Simulation summary

Calculations on the reaction Hf(NEtMe)4 → Hf(NEtMe)3* + NEtMe* (Hf(NEtMe)4 = tetrakis(ethylmethylamido)hafnium) on a-HfO<sub>2</sub> (6.7 OH/nm²) (1.19 nm² supercell) with HSE06-D3(BJ)//r2SCAN+rVV10 (remark: not checked against measurements; one patch of a glass that a learned potential made) yield an E(adsorbed products) − E(separated reactants) of -1.05 eV.

With optB88-vdW//r2SCAN+rVV10, we obtain for SiH3(NSi2H6) adsorbed on a full inhibitor layer of aniline (bound by aniline → C6H6N* + ½ H2; 4.5 per nm²), less one molecule per cell, on bare TiN(100) (1.78 nm² cell) (remark: not checked against measurements) an energy change on adsorption of the intact molecule (negative if bound) of -1.13 eV.